First-principles data

compound & symmetry & case & method & valence band maximum below the vacuum level [eV] \\
\hline
Ca2NiIrO6 & P2_1/c & (010) surface plane & r²SCAN & 5.78 \\
AlZrTaO6 & P4_2nm & (110) surface plane & r²SCAN & 7.65 \\
rock-salt MgSe & - & (100) surface plane & r²SCAN & 5.52 \\
SiTeS & C2/m & (001) surface plane & r²SCAN+rVV10 & 5.80 \\
CdZnMnTe3 & Imm2 & (100) surface & r²SCAN+rVV10 & 5.61 \\
Cs2V4O9 & I-42d & (001) surface & r²SCAN & 2.26 \\
elpasolite Cs2LiYCl6 & Fm-3m & (111) surface & r²SCAN+rVV10 & 6.63 \\
HgAs2O6 & P-31m & (10-12) surface & r²SCAN & 7.63 \\